Within PBE+D3(BJ), V substituting for Mo (next to 6 Se) in Mo2SSe3 (space group P3m1) (1 in 8) (remark: doubtful: the moment doesn't fit the electron count, so bands are partly filled on this k-mesh) is found to have a net spin magnetic moment per cell of 0.688 μB and a maximum spin magnetic moment on a single atom of 0.264 μB. Mg substituting for Al (4-fold site) in Al2NP (space group R3m) (1 in 14) was studied in PBE (remark: doubtful: the moment doesn't fit the electron count, so bands are partly filled on this k-mesh), where its net spin magnetic moment per cell equals 0.629 μB and its maximum spin magnetic moment on a single atom equals 0.056 μB.